{"compound": "ordered Cs0.75Rb0.25F", "space_group": "Pm-3m, #221", "system": "neutral point defect V_F (next to 4 Cs and 2 Rb), 32-atom cell", "method": "r2SCAN", "total spin moment ms of the cell [Bohr magnetons]": 1, "largest single-site spin moment (m_max) [Bohr magnetons]": 0.022}
{"compound": "InGaO3", "space_group": "R32, #155", "system": "point defect Mg_In, 1 in 8", "method": "PBEsol", "remark": "doubtful: the moment doesn't fit the electron count, so bands are partly filled on this k-mesh", "total spin moment ms of the cell [Bohr magnetons]": 0.856, "largest single-site spin moment (m_max) [Bohr magnetons]": 0.048}
{"compound": "α-silicon nitride", "system": "neutral point defect V_N (site 4 of 4), 28-atom cell", "method": "BLYP", "total spin moment ms of the cell [Bohr magnetons]": 1, "largest single-site spin moment (m_max) [Bohr magnetons]": 0.110}
{"compound": "rock-salt scandium nitride", "system": "neutral point defect V_Sc, 32-atom cell", "method": "r2SCAN", "remark": "doubtful: the moment doesn't fit the electron count, so bands are partly filled on this k-mesh", "total spin moment ms of the cell [Bohr magnetons]": 1.518, "largest single-site spin moment (m_max) [Bohr magnetons]": 0.196}
{"compound": "ordered GeS0.5Se0.5", "system": "point defect Al_Ge (next to 2 S and 1 Se) in a sheet, 12.5% Al", "method": "LAK", "remark": "doubtful: the moment doesn't fit the electron count, so bands are partly filled on this k-mesh", "total spin moment ms of the cell [Bohr magnetons]": 0.778, "largest single-site spin moment (m_max) [Bohr magnetons]": 0.094}
{"compound": "WMo3S8", "space_group": "P-6m2", "system": "neutral Mo vacancy (site 1 of 2), 48-atom cell", "method": "LDA", "remark": "doubtful: the moment doesn't fit the electron count, so bands are partly filled on this k-mesh", "total spin moment ms of the cell [Bohr magnetons]": 1.791, "largest single-site spin moment (m_max) [Bohr magnetons]": 0.234}
{"compound": "stishovite (silica)", "system": "point defect N_O, 12.5% N", "method": "LDA", "total spin moment ms of the cell [Bohr magnetons]": 0.906, "largest single-site spin moment (m_max) [Bohr magnetons]": 0.684}
{"compound": "BiAgK2", "space_group": "Cmcm, #63", "system": "point defect Ge_Bi, 25% Ge", "method": "vdW-DF-cx", "total spin moment ms of the cell [Bohr magnetons]": 1, "largest single-site spin moment (m_max) [Bohr magnetons]": 0.547}
{"compound": "ZnGeN2", "space_group": "R3m", "system": "neutral Ge vacancy, under -0.8% of biaxial strain in the (0001) plane (on the ordered crystal's own axes), 28-atom cell", "method": "PBE", "remark": "doubtful: the moment doesn't fit the electron count, so bands are partly filled on this k-mesh", "total spin moment ms of the cell [Bohr magnetons]": 1.778, "largest single-site spin moment (m_max) [Bohr magnetons]": 0.708}
{"compound": "CoZn3O4", "space_group": "Pm", "system": "B substituting for Zn (site 3 of 3), 1 in 12", "method": "HSE06", "total spin moment ms of the cell [Bohr magnetons]": 0.000, "largest single-site spin moment (m_max) [Bohr magnetons]": 2.463}
{"compound": "Sn3S4Se2", "space_group": "P-3m1, #164", "system": "point defect As_Se, 1 in 8", "method": "rev-vdW-DF2", "remark": "doubtful", "total spin moment ms of the cell [Bohr magnetons]": 0.186, "largest single-site spin moment (m_max) [Bohr magnetons]": 0.037}
{"compound": "Hf3ZrO8", "space_group": "Pmm2", "system": "N substituting for O (site 2 of 6), 12.5% N", "method": "vdW-DF", "remark": "doubtful: the moment doesn't fit the electron count, so bands are partly filled on this k-mesh", "total spin moment ms of the cell [Bohr magnetons]": 0.644, "largest single-site spin moment (m_max) [Bohr magnetons]": 0.404}
{"compound": "lithium aluminum hexahydride (Li3AlH6)", "space_group": "R-3, #148", "system": "point defect Hg_Al (site 2 of 2), 1 in 4", "method": "mBJ", "total spin moment ms of the cell [Bohr magnetons]": 1, "largest single-site spin moment (m_max) [Bohr magnetons]": 0.104}
{"compound": "cadmium sulfide (CdS)", "space_group": "I-4m2, #119", "system": "point defect Mn_Cd, under +2% of biaxial strain in the (001) plane, 6.25% Mn", "method": "PBEsol+U", "total spin moment ms of the cell [Bohr magnetons]": 5.002, "largest single-site spin moment (m_max) [Bohr magnetons]": 4.522}
{"compound": "HfO2", "space_group": "P-3m1", "system": "As substituting for O, 1 in 18", "method": "LDA", "remark": "doubtful: the moment doesn't fit the electron count, so bands are partly filled on this k-mesh", "total spin moment ms of the cell [Bohr magnetons]": 0.518, "largest single-site spin moment (m_max) [Bohr magnetons]": 0.289}
{"compound": "ordered In0.25Ga0.75As", "space_group": "Amm2, #38", "system": "neutral point defect V_As (next to 2 Ga and 2 In), 32-atom cell", "method": "PBE", "remark": "doubtful: the moment doesn't fit the electron count, so bands are partly filled on this k-mesh", "total spin moment ms of the cell [Bohr magnetons]": 0.628, "largest single-site spin moment (m_max) [Bohr magnetons]": 0.050}